Computed values

wurtzite aluminium nitride [P63mc, no. 186], interstitial H atom, charge +1, defect conc. 1E20 cm-3, w/o free-carrier scattering by PBEsol (partly with r²SCAN force constants) + T-matrix and Boltzmann transport (remark: the same calculation in r2SCAN missed its lab check on dopants that give free carriers; the defect's scattering is probably a little low; rough, as an atom is too loosely held to be harmonic) → average phonon-defect scattering rate at 2 THz due to force-constant changes only 1300 ns⁻¹, average phonon-defect scattering rate at 3 THz due to force-constant changes only 150 ns⁻¹, average phonon-defect scattering rate at 4 THz due to force-constant changes only 85 ns⁻¹, average phonon-defect scattering rate at 6 THz due to force-constant changes only 62 ns⁻¹, average phonon-defect scattering rate at 8 THz due to force-constant changes only 100 ns⁻¹, average phonon-defect scattering rate at 12 THz due to force-constant changes only 120 ns⁻¹
C [Fd-3m], Co on C's site, with the pure elements as reservoirs by DFT-HSE06 (remark: a hybrid suits this metal reservoir poorly; not checked against measurements) → E_form (EF at midgap) 7.00 eV, equilibrium charge state for a mid-gap Fermi level 0.00 e, E_form at the VBM (q = +1) 5.09 eV, E_form at the VBM (q = 0) 7.00 eV, E_form at the VBM (q = -1) 10.26 eV, E_form at the VBM (q = -2) 14.77 eV
amorphous GaZnO_x (Ga/Zn = 2/1), O vacancy (charge +1; the missing O was bonded to 2 Ga and 1 Zn; nearest metals Ga at 1.8 Å, Zn at 2.4 Å, Ga at 3.0 Å, Ga at 3.1 Å and Ga at 3.2 Å) by DFT-HSE06 (remark: not checked against measurements; a learned potential made the glass) → energy of charge state q minus the mean energy of states q−1 and q+1 (q is never stable when positive) 0.18 eV
a-InGaZnO4 obtained at a quenching rate of 3 K ps⁻¹, Zn atom (bonded to 6 O; to 5 O without the defect; 2.77 Å from the defect) at interstitial H (charge -1; as a hydroxyl; nearest metals Zn at 2.5 Å, Zn at 2.6 Å, Ga at 2.7 Å, Zn at 2.8 Å and Ga at 3.2 Å) by DFT-r2SCAN (remark: such values missed their lab check; a learned potential made the glass; metals trap two of the electrons, and in HSE06 such forms are almost never as stable as charge +1; includes a lasting rearrangement of the glass) → ⁶⁷Zn quadrupolar coupling constant C_Q 10.0 MHz, asymmetry parameter η of the electric field gradient tensor 0.77
rutile TiO2, (110) film strained 25% of the way to the lattice of SnO2, space group Ima2, the ideal rutile cell's axes a ≤ b by DFT (LDA) (remark: the same calculation in PBEsol on the r2SCAN+rVV10 structure missed its lab check; its symmetry isn't settled) → electronic contribution to the permittivity along a 7.36, high-frequency dielectric constant along b 7.36, optical permittivity ε∞ along c 8.71
boron nitride (BN) [F-43m, no. 216], Sn incorporated on the B sublattice by DD-RSH-CAM (remark: this method missed its lab check on levels) → PL band width W(300 K) for hole capture by the 0 state 0.65 eV
an isolated pair of neutral Ca and Cs atoms, lowest electronic state found, the interaction energy over the bare nuclei's repulsion by scalar-relativistic r²SCAN (remark: not checked against measurements) → interatomic screening function at 3.25 Å separation 6.52e-05, interatomic screening function at 3.5 Å separation 3.16e-05, interatomic screening function at 3.75 Å separation 9.14e-06, interatomic screening function at 4 Å separation -3.23e-05
amorphous SiO2 with 4.1 OH per nm², C atom (in a molecule with no bond to the surface; bonded to 3 H and O; one of 3 alike) of intact adsorbed Si(nPr)(OMe)3, coverage 0.69 per nm² by HSE06 ΔSCF on r²SCAN+rVV10 geometries (remark: not checked against measurements; one small patch, and a learned potential made the glass; the surface is metastable, as it has a lower form) → core-level C 1s binding-energy shift (relative to C bonded to 3 H and O in gaseous Si(nPr)(OMe)3) -0.16 eV
amorphous InZnO_x (In/Zn = 1/3), Zn atom (neighbours O at 1.90, 1.95, 2.03 and 2.13 Å; nearest metal Zn at 2.71 Å; 2.55 Å from the defect) at interstitial H (charge +1; as a hydroxyl; nearest metals Zn at 2.5 Å, Zn at 2.5 Å, Zn at 2.6 Å, Zn at 2.6 Å and Zn at 2.6 Å) by r²SCAN ΔSCF (remark: not checked against measurements; a learned potential made the glass; includes a lasting rearrangement of the glass; without the cell's charged background, about 0.2 eV higher per unit of positive charge) → Zn 2p BE shift vs. mean Zn BE of the defect-free film 0.46 eV
Cu substituting for Mo at the coincidence interface of tetragonal MoSi2(110) with Ti-terminated TiN(111), one solute atom per 0.71 nm², matched at 4:9 surface cells, rotated by 0.1°, TiN strained by 0.9% and 0.6% by DFT-PBEsol (remark: the same calculation in r2SCAN missed its lab check; an idealized interface, with no sites tried inside the TiN; the conductor would break within itself first) → Rice-Wang ΔW_sep per solute, solute retained on the cleaved MoSi2 surface (< 0 embrittling) -0.74 eV
H-terminated Si(100)-(2×1) (one H per dimer atom), band of the bend of SiH bonded to three Si (4 modes per cell) at the reacting site after the step Si-H* + Hf(NEtMe)4 → Si-Hf(NEtMe)3* + HNEtMe, 1.2 nm² surface cell by r²SCAN+rVV10 (remark: the product may have lower forms) → minimum harmonic wavenumber among the band's modes 612 cm^-1, maximum harmonic wavenumber among the band's modes 632 cm^-1
amorphous HfO2 with 6.7 OH per 100 Å² of surface, reaction O-H* + Hf(NMe2)4 → O-Hf(NMe2)3* + HNMe2 (Hf(NMe2)4 = tetrakis(dimethylamido)hafnium) at a full inhibitor layer of butylphosphonic acid (bound by BuPO3H2 + OH* → PC4H10O3* + H2O; 3.3 per nm²), less one molecule per cell,, 10 Pa gas pressure, 1.19 nm² cell by transition-state theory on rev-vdW-DF2//r²SCAN+rVV10 (remark: not checked against measurements; one patch of a glass that a learned potential made; other bonds change too; with estimated vibrations) → log10 of the site-normalized net reaction rate in s⁻¹ at 150 °C, with competing channels neglected 1.3, log10 of the site-normalized net reaction rate in s⁻¹ at 250 °C, with competing channels neglected -0.2, log10 of the site-normalized net reaction rate in s⁻¹ at 350 °C, with competing channels neglected -1.3
face-centered cubic cobalt metal, substitutional In impurity by RPBE (remark: this method missed its lab check) → formation energy change ΔE_form for a -1.5% hydrostatic change in cell volume 170 meV, formation energy change ΔE_form for a +1.5% hydrostatic change in cell volume -164 meV, strain-induced change in formation energy, (111) biaxial strain of -2% 340 meV, strain-induced change in formation energy, (111) biaxial strain of +2% -308 meV, strain-induced shift in formation energy, uniaxial stress along [100], ε = -1% 30 meV, strain-induced shift in formation energy, uniaxial stress along [100], ε = +1% -30 meV
near-interface trivalent silicon (two N back bonds, one O back bond), Si2N2O on Si(001), 3.4 Å into the amorphous Si2N2O from interface 2, total charge 0, reaction: Si-H + NH3 → Si-NH2 + H2 by RPBE + transition-state theory with a kT/h prefactor (remark: one path at one site in one model; the bonds that change differ from those named; not checked against measurements) → decadic logarithm of the forward rate constant in 1/s, corrected for zero-point energy, at 125 °C -14.0, decadic logarithm of the forward rate constant in 1/s, corrected for zero-point energy, at 400 °C -2.7, log10 of the backward rate constant in s⁻¹, including ZPE correction, at 125 °C 3.3, log10 of the backward rate constant in s⁻¹, including ZPE correction, at 400 °C 7.4
4H-carborundum, Te incorporated on the C sublattice, 4H phase, carbon k position, q = +2, 1×10²⁶ defects/m³, orientation-averaged, no scattering by free electrons or holes by HSE06 (partly with r²SCAN force constants) + T-matrix and Boltzmann transport (remark: the same calculation in r2SCAN missed its lab check on dopants that give free carriers; the defect's scattering is probably a little low; from a small supercell, whose images affect the defect strongly) → kL (T = 200 K) 207 W/mK, kL (T = 400 K) 115 W/mK, kL (T = 600 K) 84.0 W/mK
the reaction Zn(C2H5)* + MoOF4* → Zn(C2H5)F* + MoOF3* on Mo(110) by r²SCAN+rVV10//rev-vdW-DF2 (remark: the same calculation in rev-vdW-DF2 missed its lab check; only an estimate, as no saddle converged) → barrier height from the separately adsorbed reactants 1.10 eV
aqueous Si-O scission with the HF/H3O⁺ pair as the etchant (SiF3-OSi(OSiH3)3 cluster for SiO2), extra explicit H2O: 3, etchant: 1 mol/L, preassociated, mechanism: associative by r²SCAN-D4/SMD//B3LYP-D4 (remark: this method missed its lab check) → Gibbs free energy of the fourth transition state (Si-O bond cleavage) relative to the separated reactants at 25 °C 49.9 kJ/mol, Gibbs energy ΔG of the post-reactive complex relative to the reactants at infinite separation (25 °C) 35.1 kJ/mol
MgO [Fm-3m], vacancy of Mg next to interstitial H, charge -1, C4v symmetry, local vibrational mode: the highest of 2, mainly a stretch of O-H by PBEsol at r²SCAN's lattice → harmonic vibrational frequency 3301 cm^-1
conversion of [Ge(OH)4] to [Ge(C2H4NO2)(OH)3] in water with uptake of C2H5NO2 and release of H2O, ligand, in any protonation state: acetohydroxamate by r²SCAN-D4/SMD//B3LYP-D4 with 12 explicit outer waters (remark: not checked against measurements, and ωB97M-V/SMD's mean absolute error on binding constants is 1.8 log units) → logarithm of the equilibrium constant (log_10 K) at 25 °C 1.8
gas-phase dissociative electron attachment e⁻ + CH2CHO → CH2=C=O⁻ + H, parent molecule: vinoxy radical by CCSD(T)//ωB97X-D3(BJ) (remark: not checked against measurements) → thermodynamic threshold energy at 0 K 1.84 eV
RhCl(PF3)2 adsorbed on Rh(111) precovered with 5.1 C2H5 per nm², 1.57 nm² cell by optB88-vdW//rev-vdW-DF2 (remark: the same calculation in rev-vdW-DF2 missed its lab check on clean surfaces; it may split as it lands) → ΔΔE_ads vs. clean surface (positive = weaker binding) 1.46 eV
NiCl2 surface with (10-14) orientation, reaction Ni(SCH3)2* → Ni vacancy + Ni(SCH3)2(g) at a top Ni atom (originally bonded to 5 Cl), 1.44 nm² supercell by r²SCAN+rVV10 (remark: not checked against measurements; another spin state is close in energy) → desorption energy (E_des) of the etch product 4.04 eV
(Al, F) co-doped rutile TiO2 with 2 Al replacing Ti and 2 F replacing O in 8 formula units, clamped single-domain crystal at 0 K, lowest-energy atomic arrangement found, optimized at zero stress, space group Cm, referred to ideal rutile axes a ≤ b by DFT (LDA) (remark: the same calculation in r2SCAN+rVV10 missed its lab check; undoped rutile TiO2 comes out much too soft) → mean static dielectric constant ε0 51.7, a-axis static dielectric constant 43.8, static κ along the b axis 43.8, c-axis static dielectric constant 67.4
Ru2Al3 [I4/mmm, no. 139], hop of a host Ru atom into an adjacent Ru vacancy, jump distance 3.02 Å, fractional displacement (0, 0, -0.21) by RPBE (remark: not checked against measurements) → saddle-point energy relative to the initial state 1.96 eV
polar orthorhombic (Pca21) ZrO2 with La on 6.25% of the cation sites, Ge on 3.12% of the cation sites and compensating vacancies on 1.56% of the O sites, stress-free, one quasi-random Zr29La2GeO63 cell, uniform polarization reversal with oxygen crossing the cation planes, through Pbcm by DFT-r2SCAN (remark: the same calculation in r2SCAN+rVV10 missed its lab check; real films switch at far lower fields) → homogeneous-switching coercive field from the path's steepest slope, forward 17.7 MV/cm, Ec,int from the path's maximum slope, backward direction 16.1 MV/cm
Hf(NMe2)4 adsorbed on Ru(0001), with a full layer of H in fcc hollows, intact molecule, surface coverage 0.99 nm^-2 by r²SCAN+rVV10 (remark: partly dissociated, with a bond stretched by over 18%; a bond of the surface opens) → slab deformation energy 2.24 eV, E(adsorbate in adsorbed geometry) − E(relaxed free adsorbate) 3.43 eV, interaction energy of adsorbate and substrate frozen in their adsorbed geometries -7.20 eV, E_ads,nl (nonlocal dispersion part of the adsorption energy) -1.28 eV
zircon-type hafnium(IV) silicate, Ru incorporated on the Hf sublattice by r²SCAN with HSE06 band edges (remark: less sure for a partly filled d or f shell; an unsure finite-size correction; the host's gap may be too narrow) → charge-state transition level (2−/4−) referenced to the VBM 6.00 eV, charge-state transition level (2−/4−) under the CBM 1.25 eV
wurtzite ZnO [P63mc], N migration by the interstitial mechanism, path: the lowest for long-range travel, charge +1 by DFT-PBEsol (remark: a rival form or path lies close; the supercell may bias an open shell's anisotropy; not checked against measurements) → lowest principal value of the elastic dipole difference, saddle point minus orientation-averaged ground state (positive = expansive) -5.4 eV, intermediate principal value of the saddle-point elastic dipole tensor relative to the orientation-averaged ground state (positive = expansive) -3.1 eV, largest eigenvalue of ΔPij = Pij(saddle) − ⟨Pij(ground state)⟩ averaged over orientations (positive for lattice expansion) -1.9 eV
W(001)/o-Hf0.5Zr0.5O2/W(001) capacitor, O atom (bonded to 1 W at 2.00 Å and 3 Zr at 2.12 to 2.44 Å; 1.9 Å into the orthorhombic Hf0.5Zr0.5O2 from the electrode's outer plane that the polarization points away from) in a stack by LAK ΔSCF on r²SCAN geometries (remark: atoms' shifts narrowly missed their lab check; one small model of the interface; the shift's zero is unsure by a few tenths of an eV) → O 1s binding energy minus its mean in orthorhombic Hf0.5Zr0.5O2 at a distance of 3 to 5.5 Å from the metal -0.43 eV
Mg-doped monoclinic ZrO2 (P21/c) with Mg on 3.12% of cation sites and charge-compensating vacancies on 1.56% of O sites, Zr31MgO63 SQS supercell, one configuration, matched to the polar phase's (001) plane at -3% biaxial strain, own lowest-energy orientation by DFT-PBEsol (remark: not checked against measurements) → energy relative to the polar o-phase (Pca2_1) film -37.3 meV per formula unit
amorphous-phase Si4O5N2, reaction Si-O + HF → Si-F + H-O of one molecule with one Si-O bond, one typical bond, r = 1.59 Å, θ(Si–O–Si) = 128°, nearest neighbors of attacked Si: 4 O, of leaving O: 2 Si by transition-state theory on r²SCAN+rVV10 (remark: not checked against measurements; a learned potential made the glass; the attacked bond doesn't fully break; a higher saddle may lie on the way; no tunnelling or back reaction) → log10 of the pre-exponential factor in s⁻¹ at 900 °C, including the zero-point contribution 12.1
LiIr [P-6m2, no. 187] by r²SCAN + Boltzmann transport (remark: this method missed its lab check) → electron-phonon resistivity at 373 K along [100] 8.26 μΩ·cm, c-axis phonon-limited resistivity at 373 K 2170 μΩ·cm, average electrical resistivity over crystal directions at 373 K, phonon scattering only 12.4 μΩ·cm